Computed values

According to PET-OMat-S (machine-learned potential), the alpha-Co(0001) surface (P6_3/mmc) (7.9 Å film) has a surface energy of 2.10 J m⁻². When Co (β (HCP), P63/mmc) is measured, the mean surface energy is 2.1 J/m². According to PBEsol, the Mo2 Ta1 W2(100) surface (C2/m) (6.5 Å film) has a surface energy of 3.84 J m⁻². According to SevenNet-l3i5 (machine-learned potential), the Mg1 O5 Zr2(001) surface (Cmcm) (10.4 Å film) has a surface energy of 1.36 J m⁻². At the revPBE level, the (11-20) surface of wurtzite CdS (P63mc) (8.4 Å film) (remark: doubtful: it includes the strain energy of another functional's geometry) shows a surface energy of 0.31 J m⁻². According to LDA, the NiAs-type NiBi(10-10) surface (3.6 Å film) (remark: doubtful: it includes the strain energy of another functional's geometry) has a surface energy of 1.01 J m⁻². At the revPBE level, the Al2 As3 Ga1 In3 P3(010) surface (Cm) (6.1 Å film) (remark: doubtful: it includes the strain energy of another functional's geometry) shows a surface energy of 0.61 J m⁻². At the PBEsol level, a (001)-oriented surface of rutile (TiO2) (7.4 Å film) shows a surface energy of 1.78 J m⁻². Measurements on TiO2 (rutile, P42/mnm) find a mean surface energy of 2.2 J/m² (calorimetry). At the PET-OMat-S (machine-learned potential) level, the Ru3 Ta2 Ti1(101) surface (P4/mmm) (11.6 Å film) shows a surface energy of 2.53 J m⁻². At the MACE-MPA-0 (machine-learned potential) level, the (010) surface of Co2P (Pnma) (3.5 Å film) shows a surface energy of 2.12 J m⁻². At the PBE level, the L12 YIn3(111) surface (7.9 Å film) (remark: doubtful: it includes the strain energy of another functional's geometry) shows a surface energy of 0.66 J m⁻². According to AM05, the Al1 Ga1 S3(001) surface (C2/m) (6.8 Å film) (remark: doubtful: it includes the strain energy of another functional's geometry) has a surface energy of 0.66 J m⁻². At the vdW-DF-cx level, the (11-20) surface of MgCdZn2S4 (R3m) (3.9 Å film) (remark: doubtful: it includes the strain energy of another functional's geometry) shows a surface energy of 0.60 J m⁻².